First-principles data

LAK on r2SCAN geometries predicts that an O atom (bonded to 1 In, 2 Ga and 1 Zn; 3.29 Å from the defect) at an O vacancy holding one H (charge -1; as H on metal; the missing O was bonded to 2 In and 1 Ga; nearest metals Ga at 2.1 Å, Ga at 2.3 Å, In at 2.6 Å, In at 2.8 Å and In at 3.5 Å) in InGaZnO4 (amorphous) (remark: such values missed their lab check; a learned potential made the glass; it may ionize in a larger cell; metals trap two of the electrons, and in HSE06 such forms are almost never as stable as charge +1; the sign means little, as η is near 1) has a nuclear quadrupole coupling constant C_Q of ¹⁷O of -3.59 MHz.
HSE06 on r2SCAN geometries predicts that an O atom (bonded to 1 In and 2 Ga at 1.84 to 2.18 Å) in amorphous InGaZnO_x (In/Ga/Zn molar ratio 2/2/1) (defect-free, quenched sample 8) (remark: such values missed their lab check; a learned potential made the glass) has a nuclear quadrupole coupling constant C_Q of ¹⁷O of 5.56 MHz.